r2SCAN gives a H_{i}^{0} center in gillardite (H6Cu3NiO6Cl2) (36-site supercell, all Δμ = 0 relative to the elemental phases) (remark: doubtful) a ΔEf of 0.3 eV.

rMS-RPBEl gives an Al_{In}^{0} center (site 1 of 2) in Sc4In2AlN7 (Imm2, No. 44) (28-site supercell, all Δμ = 0 relative to the elemental phases) (remark: doubtful: it includes the strain energy of another functional's geometry) a ΔEf of -3.1 eV.

HSE06 gives a neutral Al vacancy in MgPt2Al (P4/mmm) (32-atom cell, from the pure elements) (remark: doubtful: it includes the strain energy of another functional's geometry) a ΔEf of 2.1 eV.

mBEEF predicts that a V_{Mn}^{0} center (next to 4 As and 4 Mn) in Mn2FeAs (F-43m, No. 216) (32-site supercell, all Δμ = 0 relative to the elemental phases) (remark: doubtful: it includes the strain energy of another functional's geometry) has a ΔEf of 4.5 eV.